{"formula": "3-hexyne adsorbed on bare Ru(0001)", "case": "coverage 0.99 × 10¹⁴ cm⁻², molecular state", "xc": "r2SCAN+rVV10", "shortest bond from adsorbate C to surface Ru [Å]": 2.10, "shortest bond from adsorbate H to surface Ru [Å]": 2.07, "largest change in C-C bond length on adsorption [Å]": 0.218, "largest change in C-H bond length on adsorption [Å]": 0.037}
{"formula": "CH2NH2 adsorbed on Ru/Si-terminated CsCl-type RuSi(110)", "xc": "rev-vdW-DF2", "shortest bond from adsorbate C to surface Ru [Å]": 2.18, "shortest bond from adsorbate N to surface Ru [Å]": 2.20, "C-H bond length within the adsorbate [Å]": 1.10, "C-N bond length within the adsorbate [Å]": 1.50, "N-H bond length within the adsorbate [Å]": 1.02}